DFT results

Q: What does r2SCAN give for the Pd-Ag compound PdAg8 in #139?
A: The formation energy is -0.03 eV/atom.

Task: estimate the r2SCAN result for MnSbS2Cl in C2/m.
Answer: formation energy -0.88 eV/atom

Q: What does r2SCAN+rVV10 give for Na2TcI8 in C2/m?
A: The formation energy is -0.55 eV/atom.

Task: estimate the r2SCAN result for Ba2CaC6O6N6 in #148.
Answer: formation energy -1.38 eV/atom